DFT results

We ran PBEsol on intermetallic CoNiGa$_2$ [P4mm] and found that its polycrystalline longitudinal sound velocity is 5.365 km s⁻¹, its S-wave velocity of the polycrystalline material is 2.490 km s⁻¹ and its Debye temperature from elastic wave velocities is 368.2 K.
We ran PBEsol on the manganese titanium antimonide MnTiSb$_2$ [P$\bar{3}$m1] and found that its polycrystalline longitudinal sound velocity is 4.460 km s⁻¹, its S-wave velocity of the polycrystalline material is 2.541 km s⁻¹ and its Debye temperature from elastic wave velocities is 309.6 K.
We ran PET-OMat-S+D3(BJ) (machine-learned potential) on LiTaRhTl [F-43m] and found that its polycrystalline longitudinal sound velocity is 4.280 km s⁻¹, its S-wave velocity of the polycrystalline material is 2.191 km s⁻¹ and its Debye temperature from elastic wave velocities is 291.6 K.
We ran r²SCAN on Ga$_2$Al$_2$PSb$_3$ [C2] and found that its polycrystalline longitudinal sound velocity is 4.944 km s⁻¹, its S-wave velocity of the polycrystalline material is 2.867 km s⁻¹ and its Debye temperature from elastic wave velocities is 316.9 K.